DFT results

Q: What does LAK with a full core hole on r²SCAN geometries give for an O atom (neighbours Zn at 1.94 Å (which has 4 O), Zn at 1.94 Å (4 O), Zn at 1.98 Å (4 O), Zn at 2.05 Å (4 O)) in InGaZnO₄ (amorphous, low density, 4.75 g/cm³) (quenched structure 4, no defects, broadening of 1 eV, energy axis shifted so the ZnO peak matches experiment) (remark: not checked against measurements; a learned potential made the glass)?
A: The peak absorption cross section at the oxygen K edge (1st peak out of 3) is 0.91 Mb, the O K-edge XAS peak cross-section (peak 2 of 3) is 0.85 Mb and the σ_abs at the 3rd of 3 O K-edge peaks is 0.43 Mb.